Computed values

r2SCAN with half a core hole run on amorphous oxide with a metal composition of In:Ga:Zn = 10:1:1, O atom (neighbours In at 2.14 Å (which has 5 O), In at 2.15 Å (5 O), In at 2.17 Å (7 O), In at 2.18 Å (6 O)), 1 eV broadening applied, energies calibrated with the experimental ZnO peak, for defect-free quenched realization 6 after reorganising to a lower-energy structure (remark: not checked against measurements; a learned potential made the glass) finished: O K-edge absorption intensity at the top of peak 1 of 2 (as a cross section) = 1.38 Mb, O K-edge XANES peak height (absolute cross section, 2nd of 2 peaks) = 0.86 Mb
DD-r2SCAN run on α-quartz SiO₂ [P3₂21], F_O–Ge_Si pair, lowest-energy configuration for each charge state (remark: the supercell may bias an open shell's anisotropy; not checked against measurements) finished: slope of the defect formation energy versus biaxial strain in the (001) plane (tensile positive) for charge state 0 = -80 meV/%, strain sensitivity of the defect formation energy under [100] uniaxial tensile stress, signed minimum over orientations (q = 0) = -52 meV/%, rate of change of the formation energy with uniaxial-stress tensile strain along [100], q = 0, highest value over orientations = -16 meV/%
optB86b-vdW on r2SCAN geometries run on ZrC [Fm-3m], Zn migration by the vacancy mechanism, on Zr's site, paired with a vacancy of Zr (remark: not checked against measurements) finished: solute–vacancy binding enthalpy at 0 K (positive when the pair is bound) = 3.07 eV
r2SCAN on r2SCAN+rVV10 geometries run on Al₂SiO₅ (amorphous), reaction Al-O + HCl → Al-Cl + H-O of one molecule with one Al-O bond, for one 1.92 Å Al–O bond chosen for its low-energy transition state, attacked Al coordinated by 5 O, leaving O by 3 Al, Al–O–Al angles 124° and 127° to that bond (remark: the same calculation in r2SCAN+rVV10 missed its lab check on reaction energies; a learned potential made the glass; the search is unsure in glasses with a metal) finished: ΔE_rxn (vs. free molecule + empty glass, negative = favourable) = -0.68 eV
rev-vdW-DF2 run on HfS2 [P-3m1], 1T polytype, in shear on (0001) along [2-1-10], other stresses relaxed (remark: the indices depend on the axes' setting, which may be turned 180° about c from the usual one) finished: τ_true(γ = 9.6%) = 0.55 GPa, τ_true(γ = 10.5%) = 0.53 GPa, τ_true(γ = 14%) = 0.39 GPa
HSE06 on r2SCAN geometries run on amorphous oxide with a metal composition of In:Ga:Zn = 1:4:1, O atom (bonded to 3 Ga; 3.88 Å from the defect) at an O vacancy holding two H (charge 0; as two H on metals; the missing O was bonded to 1 In, 1 Ga and 1 Zn; nearest metals Ga at 1.7 Å, Zn at 2.1 Å, In at 2.3 Å, Ga at 3.3 Å and Ga at 3.7 Å) (remark: such values missed their lab check; a learned potential made the glass) finished: ¹⁷O quadrupolar coupling constant C_Q = 5.00 MHz
transition-state theory with Eckart tunneling on PW6B95-D3(BJ)//ωB97X-D3(BJ) run on gas-phase ligand-exchange reaction RuF₅ + SiH₃N(CH₃)₂ → Ru(N(CH₃)₂)F₄ + SiH₃F (remark: not checked against measurements; in ωB97M-V at 300 °C it's limited by collisions, so only an upper bound; needs a change of spin, so may be far slower; overstated, as the saddle lies below the reactants) finished: base-10 logarithm of the bimolecular rate constant in cm³/(molecule·s) at 100 °C for the quartet pathway in the high-pressure limit = -9.5, base-10 logarithm of the bimolecular rate constant in cm³/(molecule·s) at 200 °C for the quartet pathway in the high-pressure limit = -9.5, base-10 logarithm of the bimolecular rate constant in cm³/(molecule·s) at 300 °C for the quartet pathway in the high-pressure limit = -9.4, base-10 logarithm of the bimolecular rate constant in cm³/(molecule·s) at 400 °C for the quartet pathway in the high-pressure limit = -9.4
r2SCAN run on orthorhombic Si₂CN₄ [Aea2], Pb_C finished: nearest-neighbour Pb–N distance, charge state +1 = 2.14 angstrom, Pb dopant offset from the lattice site at q = +1 = 1.87 angstrom, nearest-neighbour Pb–N distance, charge state 0 = 1.94 angstrom, Pb dopant offset from the lattice site at q = 0 = 0.54 angstrom, nearest-neighbour Pb–N distance, charge state -1 = 2.05 angstrom, Pb dopant offset from the lattice site at q = -1 = 0.86 angstrom
r2SCAN-D4//rev-vdW-DF2 run on solid Cu(C5H2F7N2)2 (C5H2F7N2 has SMILES N=C(C(F)=C([NH-])C(F)(F)F)C(F)(F)F), P42/n phase, molecular solid, 4 formula units in each primitive cell (remark: the same calculation in rev-vdW-DF2 missed its lab check on differences between like compounds; melting and decomposition are ignored; this method overstates metal-organics' vapor pressures, on average over tenfold) finished: decimal logarithm of the saturated vapour pressure in Pa at 25 °C = -3.7, decimal logarithm of the saturated vapour pressure in Pa at 75 °C = -0.8, decimal logarithm of the saturated vapour pressure in Pa at 125 °C = 1.3, decimal logarithm of the saturated vapour pressure in Pa at 175 °C = 3.0, T_sub(P_vap = 1 Torr) = 421 K
rev-vdW-DF2 run on SiH₃OCH₃* → CH₃O* + SiH₃* step on the Si-terminated ZrSi₂(021) slab (bulk axes ordered c < a < b) (remark: this method missed its lab check) finished: activation barrier relative to the adsorbed reactant = 0.22 eV, Ea,app (from the gas-phase reactant) = -0.68 eV
HSE06 ΔSCF on r2SCAN geometries run on cubic Y₂O₃ [Ia-3], F_O–Hf_Y pair, charge 0, on the Y site with 6 O at 2.25 to 2.33 Å, atom: Hf with 5 O at 2.07 to 2.23 Å, part of the defect (remark: such values missed their lab check, which had only other elements; the frozen core may make Hf's shifts 10 to 20% too large) finished: Hf 4f core-level shift with respect to Hf_Y in the +1 charge state = -1.10 eV
HSE06 run on alpha-Al₂O₃, Re_Al, M_tot = 2 μ_B at q = 0, M_tot = 1 μ_B at q = -1 (remark: such energies were too low in their lab check) finished: vertical photoluminescence energy for electron capture at charge 0 = 1.00 eV, vertical defect-to-conduction-band transition energy, initial charge -1 = 3.24 eV, classical (Franck-Condon) emission energy for radiative hole capture at charge -1 = 4.88 eV, vertical optical ionization energy, hole to the valence band, initial charge state 0 = 7.12 eV
HSE06 on r2SCAN geometries run on amorphous oxide with a metal composition of In:Ga:Zn = 2:1:2, H atom (neighbours In at 1.81 Å (which has 4 O), Zn at 1.90 Å (4 O); nearest O at 2.53 and 2.61 Å) at interstitial H (charge -1; as H on metal; nearest metals In at 1.8 Å, Zn at 1.9 Å, Ga at 2.7 Å, Zn at 2.8 Å and In at 3.6 Å) (remark: such values missed their lab check, which had only other elements; a learned potential made the glass; usually not the lowest form at this charge; includes a lasting rearrangement of the glass) finished: ²H C_Q = 0.050 MHz, η (EFG) = 0.34
r2SCAN run on polar o-ZrO₂ co-doped on the cation sublattice with Ge (6.25%) and Sn (6.25%), stress-free cell, one SQS of composition Zr₂₈Ge₂Sn₂O₆₄, uniform +P to -P reversal, polar ↔ spacer layers (remark: not checked against measurements) finished: ΔEsw (switching barrier) = 6.0 meV per formula unit, energy of the switched state relative to the initial state, with the dopant sites unchanged = -5.6 meV per formula unit, ½ΔP on switching, c-axis component = 33.3 μC/cm2
HSE06 on r2SCAN geometries run on amorphous Ga-Zn oxide (Ga:Zn = 5:1), O atom (bonded to 2 Ga and 1 Zn; 2.80 Å from the defect) at an O vacancy holding one H (charge +1; as H on metal; the missing O was bonded to 3 Ga; nearest metals Ga at 1.7 Å, Ga at 2.3 Å, Ga at 2.5 Å, Ga at 2.9 Å and Ga at 3.3 Å) (remark: such values missed their lab check; a learned potential made the glass) finished: ¹⁷O quadrupolar coupling constant C_Q = 5.17 MHz
harmonic transition-state theory on RPBE//rev-vdW-DF2 run on the reaction SiH4* → SiH3* + H* on Ni-terminated δ-Ni2Si(100) (axes b < a < c) precovered with 5.7 CO per nm², 1.05 nm² cell (remark: the layer rearranges into a higher form than its reference, and a lower one may exist; no saddle was found on the path) finished: log10(k_rev/s⁻¹) at 300 °C, per site at unit coverages = 13.1, log10 γ (reaction probability per gas-phase collision with the surface, no blocking by the layer, 300 °C) = 0.0